DFT results

* scandium trialuminide (Al3Sc) (Pm-3m), O bound to the Sc vacancy, O next to 3 Al: RPBE on rescaled r2SCAN geometries (remark: not checked against measurements) interstitial O–vacancy binding energy without zero-point correction (positive = attractive) 0.26 eV, trapping energy of interstitial oxygen at the vacancy (positive if trapping is favourable, including r2SCAN zero-point energy) 0.26 eV
* tantalum(IV) carbide (TaC) (Fm-3m), O bound to the C vacancy, O next to 6 Ta: r2SCAN+rVV10 on rescaled r2SCAN geometries (remark: not checked against measurements) interstitial O–vacancy binding energy without zero-point correction (positive = attractive) 5.06 eV, trapping energy of interstitial oxygen at the vacancy (positive if trapping is favourable, including r2SCAN zero-point energy) 5.13 eV
* AlIr (Pm-3m), O bound to the Al vacancy, O next to 4 Al and 1 Ir, one Ir atom moved from its own site to a site of Al: PBEsol on rescaled r2SCAN geometries (remark: not checked against measurements; the real crystal is probably full of vacancies, unlike this ideal one) interstitial O–vacancy binding energy without zero-point correction (positive = attractive) 0.76 eV, trapping energy of interstitial oxygen at the vacancy (positive if trapping is favourable, including r2SCAN zero-point energy) 0.79 eV
* cobalt monosilicide (CoSi) (P2_13), O bound to the Co vacancy, O next to 2 Si and 1 Co: RPBE on rescaled r2SCAN geometries (remark: not checked against measurements) interstitial O–vacancy binding energy without zero-point correction (positive = attractive) 1.63 eV, trapping energy of interstitial oxygen at the vacancy (positive if trapping is favourable, including r2SCAN zero-point energy) 1.65 eV
* Mo3Si (Pm-3n), O trapped at a vacancy of Si, O next to 4 Mo, one Mo atom moved from its own site to a site of Si: PBEsol on rescaled r2SCAN geometries (remark: not checked against measurements) interstitial O–vacancy binding energy without zero-point correction (positive = attractive) 2.22 eV, trapping energy of interstitial oxygen at the vacancy (positive if trapping is favourable, including r2SCAN zero-point energy) 2.24 eV
* rhodium monosilicide (RhSi) (Pnma), O bound to the Si vacancy, O next to 2 Si and 1 Rh: RPBE on rescaled r2SCAN geometries (remark: not checked against measurements) interstitial O–vacancy binding energy without zero-point correction (positive = attractive) 1.67 eV, trapping energy of interstitial oxygen at the vacancy (positive if trapping is favourable, including r2SCAN zero-point energy) 1.69 eV
* cobalt monoaluminide (CoAl) (Pm-3m), O bound to the Al vacancy, O next to 1 Co and 4 Al, one Co atom moved from its own site to a site of Al: DFT-r2SCAN (remark: not checked against measurements; run without spin, though r2SCAN would give the crystal moments; run without spin, though it lies lower with spin) interstitial O–vacancy binding energy without zero-point correction (positive = attractive) 1.91 eV, binding energy E_b between the vacancy and the O interstitial (zero-point vibrations included, positive if binding is favourable) 1.90 eV
* AlMo3 (Pm-3n), O bound to the Mo vacancy, O next to 1 Al and 3 Mo: r2SCAN+rVV10 on rescaled r2SCAN geometries (remark: not checked against measurements) interstitial O–vacancy binding energy without zero-point correction (positive = attractive) 2.25 eV, trapping energy of interstitial oxygen at the vacancy (positive if trapping is favourable, including r2SCAN zero-point energy) 2.29 eV
* TaN (P-62m), O trapped at a vacancy of Ta, the lowest of the inequivalent Ta sites, O next to 3 Ta and 6 N: r2SCAN+rVV10 on rescaled r2SCAN geometries (remark: not checked against measurements) interstitial O–vacancy binding energy without zero-point correction (positive = attractive) 0.23 eV, trapping energy of interstitial oxygen at the vacancy (positive if trapping is favourable, including r2SCAN zero-point energy) 0.24 eV
* TiSi2 (Fddd), O trapped at a vacancy of Ti, O next to 2 Si: RPBE on rescaled r2SCAN geometries (remark: not checked against measurements) interstitial O–vacancy binding energy without zero-point correction (positive = attractive) 1.54 eV, trapping energy of interstitial oxygen at the vacancy (positive if trapping is favourable, including r2SCAN zero-point energy) 1.54 eV
* niobium trialuminide (NbAl3) (I4/mmm), O bound to the Al vacancy, the lowest of the inequivalent Al sites, O next to 4 Al and 1 Nb: r2SCAN+rVV10 on rescaled r2SCAN geometries (remark: not checked against measurements; includes the vacancy's move to another kind of site) interstitial O–vacancy binding energy without zero-point correction (positive = attractive) 0.61 eV, trapping energy of interstitial oxygen at the vacancy (positive if trapping is favourable, including r2SCAN zero-point energy) 0.60 eV
* iridium (Ir) (Fm-3m), bound vacancy–oxygen pair, O next to 3 Ir: DFT-r2SCAN (remark: not checked against measurements) interstitial O–vacancy binding energy without zero-point correction (positive = attractive) 2.00 eV, binding energy E_b between the vacancy and the O interstitial (zero-point vibrations included, positive if binding is favourable) 2.03 eV